When Ruᵢ in diamond (carbon) is calculated with G0W0@r²SCAN + r²SCAN relaxation energies (remark: a lower state may be missing; not converged with the cell's size; less sure for a partly filled d or f shell; an unsure finite-size correction; the host's gap may be too narrow; not checked against measurements), the (2+/+) CTL above the VBM is 1.36 eV.
We ran r²SCAN+rVV10 on r²SCAN geometries on an added Co atom in a-Si₂N₂O (mean over cells' lowest sites) (remark: not checked against measurements; a learned potential made the glass; the guest binds to a flaw of the glass in some cells) and found that its (2+/+) CTL above the VBM is 0.48 eV, its (+/0) CTL above the VBM is 1.49 eV and its (0/-) CTL above the VBM is 2.54 eV.
We ran HSE06 on Agᵢ in rhombohedral IGZO (R3m) (remark: a lower state may be missing; less sure for a partly filled d or f shell; a charge may not be stable; the host's gap may be too narrow; this method missed its lab check) and found that its (3+/2+) CTL above the VBM is 0.12 eV and its (3+/2+) CTL below the CBM is 2.92 eV.
We ran DD-RSH-CAM on interstitial Al in Bi3SbTe6 (R-3m) (an ordered alloy) (remark: a lower state may be missing; spin-orbit coupling matters here, and is left out; a charge may not be stable; this method missed its lab check) and found that its (3+/+) CTL above the VBM is 0.27 eV and its (3+/+) CTL below the CBM is 0.31 eV.